fcc Fe (space group Fm-3m, cubic); r²SCAN; real part of the relative permittivity at 633 nm: -6.6; ε2 at 633 nm: 17
Sc6GeAs2S3 (space group C2/m, monoclinic); r²SCAN; real part of the relative permittivity at 633 nm: 6.3; ε2 at 633 nm: 9.8
La3Ni2IrZn3 (space group P-62m); r²SCAN; real part of the relative permittivity at 633 nm: -6.1; ε2 at 633 nm: 17
WMnRh2 (space group P4/mmm); r²SCAN; real part of the relative permittivity at 633 nm: 11; ε2 at 633 nm: 42
FeNi9Al2 (space group P4/mmm); r²SCAN; real part of the relative permittivity at 633 nm: -12; ε2 at 633 nm: 30
ordered SrIr2Sb0.5As1.5 (space group P-4m2, tetragonal); r²SCAN; real part of the relative permittivity at 633 nm: -3.5; ε2 at 633 nm: 14
Rh2B (space group Pnma, orthorhombic); r²SCAN; real part of the relative permittivity at 633 nm: -6.5; ε2 at 633 nm: 27
In2Ga8Al (space group P4/mmm); r²SCAN; real part of the relative permittivity at 633 nm: -34; ε2 at 633 nm: 27
Y3PtZn3Si2 (space group P-62m); r²SCAN; real part of the relative permittivity at 633 nm: 8.0; ε2 at 633 nm: 20
Sr2PdPt3Si4 (space group P-4m2); r²SCAN; real part of the relative permittivity at 633 nm: -9.9; ε2 at 633 nm: 13
CaSb2 (space group Cmcm); r²SCAN+rVV10; real part of the relative permittivity at 633 nm: -3.3; ε2 at 633 nm: 15
Cu2As (space group P4/nmm, tetragonal); r²SCAN; real part of the relative permittivity at 633 nm: -0.98; ε2 at 633 nm: 6.3
Hf4SnC2Sb (space group P-6m2, hexagonal); r²SCAN; real part of the relative permittivity at 633 nm: -1.8; ε2 at 633 nm: 14
CePd2Al2 (space group P4/nmm); r²SCAN; real part of the relative permittivity at 633 nm: -10; ε2 at 633 nm: 14
Ba2GaSn6 (space group Fm-3m, cubic); r²SCAN; real part of the relative permittivity at 633 nm: -2.2; ε2 at 633 nm: 28
Sc6GaP2Se3 (space group C2/m, monoclinic); r²SCAN; real part of the relative permittivity at 633 nm: 2.6; ε2 at 633 nm: 9.3